Simulation summary

| formula | space group | case | theory | remark | result |
|---|---|---|---|---|---|
| intermetallic Al2CuMg | Cmcm | geometry optimized at the r²SCAN level, axis convention a < c < b | DFT (r2SCAN) | - | ρλ along the a axis at constant λ 11.3 ×10⁻¹⁶ Ω m²; ρ₀λ product along b (constant mean free path approximation) 16.1 ×10⁻¹⁶ Ω m²; resistivity–mean free path product for transport along c, constant-λ approximation 10.3 ×10⁻¹⁶ Ω m²; ρ·λ (constant-MFP model, with ρ taken as 3/Tr σ) 12.1 ×10⁻¹⁶ Ω m² |
| interfacial Al in the Rh(111)/Si3N4(0001) coincidence interface (beta polymorph of Si3N4) | - | areal solute density 1/1.56 nm⁻², commensurate 25:3 surface cells, θ = 30°, ε(Si3N4) = 2%, 2% | DFT (PBEsol) | the same calculation in r2SCAN missed its lab check; an idealized interface, with no sites tried inside the Si3N4; includes a transfer of charge that parted faces wouldn't have | solute-induced change in the work of separation per solute atom in the Rice-Wang model, solute on the Si3N4 side after fracture (negative = embrittling) 2.14 eV |
| zinc-blende SiGe | F-43m | Fe on Si's site, an ordered alloy, net spin 5 μB at charge -1 and 4 μB at charge -2 | hybrid DFT (HSE06) | - | mass-weighted displacement ΔQ between charge states -1 and -2 0.71 amu^½ Å; largest atomic displacement between the -1 and -2 charge states 0.02 Å |
| extra Na atom in low-density amorphous SiO2 | - | total charge 0, sample mean over the set of cells | HSE06 on r2SCAN geometries | not checked against measurements; the glass is a bond-switching model; charge or spin leaves the guest in some cells | energy barrier to migrate 10 Å from the most stable site 0.30 eV |
| Mg_Ti–V_O defect dipole at a (100) 180° ferroelectric domain wall in tetragonal BaTiO3 | - | biaxially clamped to SrTiO3 along a and b, one defect of charge 0 per 65 Å² of wall, on sites (0.5, 0.5, 0.5) and (0.5, 0.5, 0) of the nonpolar prototype cell, wall translated as a flat plane | r2SCAN on r2SCAN+rVV10 geometries | not checked against measurements | intrinsic domain-wall motion barrier (no defect) for the same wall area 0.312 eV |
| clean W(110) surface | - | C atom (in C3H9Si; bonded to 3 H and Si, and to W of the surface; one of 2 alike) of the adsorbed product of the step SiMe3(NMe2) → SiMe3* + NMe2*, adsorbed at an areal density of 0.88/nm² | RPBE ΔSCF on r2SCAN+rVV10 geometries | its lab check passed, but had no case like this; the product may have lower forms | C 1s XPS peak position on a Fermi-referenced binding-energy scale calibrated with one measured line 284.00 eV |
| gas-phase reaction LaCp3(NH3) → LaCp3 + NH3 | - | - | a collision-limit estimate on ωB97M(2)//PBE0-D3(BJ) | not checked against measurements | upper bound on log10(k∞/s⁻¹) at 200 °C 8.3; upper bound on log10(k∞/s⁻¹) at 300 °C 9.7; upper bound on log10(k∞/s⁻¹) at 400 °C 10.7 |
| a-In–Ga–Zn–O with cation ratio In:Ga:Zn = 3:1:2 | - | O atom (bonded to 2 In and 1 Zn; 2.81 Å from the defect) at interstitial H (charge +1; as a hydroxyl; nearest metals In at 2.4 Å, In at 2.6 Å, In at 2.8 Å, In at 2.9 Å and In at 3.4 Å) | LAK on r2SCAN geometries | such values missed their lab check; a learned potential made the glass; the sign means little, as η is near 1 | ¹⁷O quadrupolar coupling constant C_Q 2.82 MHz |
| N2O adsorbed on hydroxylated monoclinic ZrO2(-111), with 4.5 bridging OH per nm² | - | coverage 0.75 per nm², intact | r2SCAN+rVV10 | - | Q_Bader(adsorbate), net -0.01 e; adsorbate-induced shift of the vacuum level -0.12 eV |
| gaseous Ir(C5Me5)(CO)2 | - | name: dicarbonyl(pentamethylcyclopentadienyl)iridium | ωB97X-D3(BJ) | - | vibrational zero-point energy 6.577 eV |
| α-Al2O3 | - | Mg_Al–H_i center, charge +1, spin 1/2, about C1 symmetry, nucleus: O with 3 Al at 1.80 to 1.84 Å, 2.67 Å from the atom with the most spin | DD-PBE0 on HSE06 geometries | this charge is never the stable one | isotropic part of the ¹⁷O hyperfine tensor -5.65 MHz; ¹⁷O anisotropic HFCC A_aniso (A∥ = A_iso + 2A_aniso) -4.48 MHz; ¹⁷O nuclear quadrupole coupling e²Qq/h 3.74 MHz; site spin magnetisation (Voronoi-cell integration) 0.023 electrons |
| first intermediate in the aqueous cleavage of the Si-O bond of Si(OH)2F-OSiH3 (a cluster model of SiO2) by NH2OH (by its O) | - | 3 further explicit waters, etchant at 1 mol/L, associative path; at this point: adduct | ωB97M-V/SMD//B3LYP-D4 | - | WBI of the Si–O bond to the leaving group 0.65; intrinsic atomic orbital partial charge on the central silicon atom 1.90 e; IAO-derived partial atomic charge on the O being displaced -1.03 e |
| WOCl4 + Al(CH3)3 → WO(CH3)Cl3 + Al(CH3)2Cl (gas-phase ligand exchange) | - | - | transition-state theory with Eckart tunneling on ωB97M-V//ωB97X-D3(BJ) | not checked against measurements; overstated, as the saddle lies below the reactants | log10 of the per-collision reaction probability at 100 °C in the high-pressure limit -1.7; log10 of the per-collision reaction probability at 200 °C in the high-pressure limit -2.6; log10 of the per-collision reaction probability at 300 °C in the high-pressure limit -3.1; log10 of the per-collision reaction probability at 400 °C in the high-pressure limit -3.5 |
| reaction 3 Al(C2H5)3(g) + RhF6(g) → RhAl(s) + 2 AlF3(g) + 9 C2H4(g) + 9/2 H2(g) | - | - | RPBE//rev-vdW-DF2 | this method missed its lab check, putting depositions too far uphill | ZPE-uncorrected reaction energy (electronic energies only) -9.55 eV; reaction free energy ΔG(T = 200 °C, pi = 1 bar for each gas) -18.03 eV; reaction free energy ΔG(T = 300 °C, pi = 1 bar for each gas) -19.52 eV; reaction free energy ΔG(T = 400 °C, pi = 1 bar for each gas) -21.00 eV |
| an adlayer of Cp on Co/Si-terminated CoSi2(110) | - | 1.21 nm² cell | optB88-vdW//rev-vdW-DF2 | not checked against measurements; a forced packing, past saturation | mean energy of formation per adsorbate from CH4(g) and H2(g) at 4.9 per nm² 6.37 eV |
| adsorbed Al monomer at a type-B step (triangular microfacet) on Cu(111) | - | - | transition-state theory on r2SCAN+rVV10 | this method missed its lab check on barriers; the adatom is metastable, as it's lower once it enters or rearranges the surface; the prefactor is assumed, and may be tenfold off; only a scale, as the barrier is under 3 kT | exchange rate per path for step descent at 25 °C 2.2e+11 s⁻¹; exchange rate per path for step descent at 100 °C 3.6e+11 s⁻¹; exchange rate per path for step descent at 250 °C 6.3e+11 s⁻¹; exchange rate per path for step descent at 400 °C 8.7e+11 s⁻¹ |
| the gas-phase dissociation IrCp(C2H4)2⁺ → Ir(C2H4)2⁺ + Cp | - | - | ωB97M-V//ωB97X-D3(BJ) | not checked against measurements; a ground state's spin is unsure | 0 K dissociation energy 4.34 eV |
| adsorbed layer of P atoms on Ni(111) | - | slab area 0.85 × 10⁻¹⁴ cm² per cell | r2SCAN+rVV10//rev-vdW-DF2 | not checked against measurements | mean energy of formation per adsorbate from PH3(g) and H2(g) at 16.5 per nm² -0.91 eV; mean energy of formation per adsorbate from PH3(g) and H2(g) at 18.9 per nm² -0.72 eV |
| low-density a-InGaZnO4 (ρ = 5.53 g/cm³) | - | Zn atom (bonded to 3 O and 1 H; to 4 O without the defect; 1.88 Å from the defect) at an O vacancy holding two H (charge 0; as two H on metals; the missing O was bonded to 2 In and 2 Zn; nearest metals In at 2.0 Å, Zn at 2.2 Å, In at 2.3 Å, Zn at 2.5 Å and Zn at 3.5 Å) | DFT (r2SCAN) | not checked against measurements; a learned potential made the glass; with the core hole its sign may differ | initial-state Zn 1s core-level binding energy shift relative to the Zn average in the defect-free film 0.56 eV; Zn 1s binding energy shift in the initial-state approximation, relative to the same atom without the defect 0.33 eV |
| gas-phase reaction InCl2(NMe2) → InHCl2 + MeN=CH2 | - | - | transition-state theory on ωB97M(2)//PBE0-D3(BJ) | not checked against measurements | log10 of the high-pressure-limit rate constant in s⁻¹ at 200 °C -5.2; log10 of the high-pressure-limit rate constant in s⁻¹ at 300 °C -1.9; log10 of the high-pressure-limit rate constant in s⁻¹ at 400 °C 0.4 |
| polar tetragonal (P4mm) KNbO3(001) slab between the (001) faces of two short-circuited silver electrodes | - | 17 cation planes thick, ending in KO, fcc Ag strained to fit the film, abrupt single-domain model | r2SCAN+rVV10 | not checked against measurements; sensitive to the k-mesh; carriers spilled into the film in r2SCAN+rVV10, so barriers and fields reflect a pinned band edge, not the interface | through-thickness electric field in the film (positive along P, negative against it) -2.8 MV/cm |
| gas-phase reaction Ge(vinyl)4 → Ge(vinyl)3 + vinyl | - | - | a collision-limit estimate on PBE0-D3(BJ) | not checked against measurements | upper bound on log10(k∞/s⁻¹) at 200 °C -18.1; upper bound on log10(k∞/s⁻¹) at 300 °C -11.5; upper bound on log10(k∞/s⁻¹) at 400 °C -6.9 |
| O vacancy in the near-interface region of SiO2 on polar-face Al0.25Ga0.75N | - | 1.0 Å into the amorphous SiO2 from interface 1, the metal face, (0001), of Al0.25Ga0.75N against SiO2, total charge 0, reaction: the O vacancy + H2 → 2 H on its cations | HSE06 + transition-state theory with a kT/h prefactor | one path at one site in one model; not checked against measurements | common logarithm of the zero-point-corrected back-reaction rate in s⁻¹ at 125 °C -3.5; common logarithm of the zero-point-corrected back-reaction rate in s⁻¹ at 400 °C 3.4 |
| CH2CH(ads) → CH2(ads) + CH(ads) on NbSi2(10-12) with Si termination | - | - | harmonic transition-state theory on optB88-vdW//rev-vdW-DF2 | the same calculation in rev-vdW-DF2 missed its lab check on barriers; the barrier may be far too high, as the path may not begin at the reactant's lowest pose | log10 k_fwd (s⁻¹) at 200 °C 5.4; log10 k_fwd (s⁻¹) at 300 °C 6.7; log10 k_fwd (s⁻¹) at 400 °C 7.7; log10 of the site-normalized backward rate constant in s⁻¹ at unit coverages, 300 °C 3.2 |